## In4Ga4SSe7 (P3m1, No. 156), -0.75% isotropic strain within the (0001) plane
SevenNet-l3i5+D3(BJ) (machine-learned potential) results
volume: 26.6 Å³ per atom

## Mo2Se3S, sheet
HSE03 results
computed band gap: 1.78 eV

## Sr2ZrTiO6 (Pmm2)
PBE results
density: 4.999 g/cm³
mean distance to the nearest neighbour: 2.094 Å
lattice constant a: 4.060 Å
lattice constant b: 8.034 Å
lattice constant c: 4.179 Å
mean distance from the Sr site to its 4 nearest neighbours: 2.686 Å

## B1 BaO
GW (G0W0@PBE) results
computed smallest direct gap: 3.294 eV
experiment: smallest direct gap 3.98 eV (NaCl type, single crystal, 2 K, direct gap at X point)

## Cd2Hg2Se3Te (Pm, No. 6), sheared by +4.5% between the [100] and [001] axes
Stillinger-Weber (force field) results
energy relative to the unstrained cell: 3.799 meV/atom
shear stress: 0.916 GPa

## Hf2ZrNbO8 (Pmm2), -0.75% biaxial strain in the (001) plane
PBEsol results
remark: doubtful
density of states within about 0.4 eV of the Fermi level: 0.261 states/eV per atom

## SrTi2HfO6 (R32, No. 155)
MACE-MPA-0 (machine-learned potential) results
lowest optical phonon at the zone centre (negative if imaginary): -186.0 cm⁻¹

## WSSe (P3m1, No. 156)
PBE+D3(BJ) results
volume: 18.6 Å³ per atom

## MnNbC2 (Amm2, No. 38)
PBEsol results
volume: 9.2 Å³ per atom

## LuCu2Tl (Fm-3m)
vdW-DF-cx results
bulk modulus: 107 GPa

## In3Ga2AlN6 (Cm, No. 8)
PET-OMAD-S (machine-learned potential) results
lowest optical phonon at the zone centre (negative if imaginary): 82.73 cm⁻¹

## PbSrRu2O6 (Amm2)
LDA results
computed band gap: 0.00 eV